First-principles data

| Crystal | Space group | Method | Remark | Configurational energy relative to the ordered P21/m structure containing 50% unlike pairs [meV/atom] |
|---|---|---|---|---|
| monoclinic ordered Hf0.5Ti0.5Se2 | Pm, monoclinic | HSE06 | doubtful: it includes the strain energy of another functional's geometry | -0.290 |